Calculated properties

Calculations on Ni3FeSi2 (P-3m1) (at 3 GPa) with WC yield a density of states within about 0.2 eV of the Fermi energy of 0.571 states/eV per atom, an electron spin polarization in an energy window around EF of -11.13 % and a maximum local spin moment of 0.812 μ_B.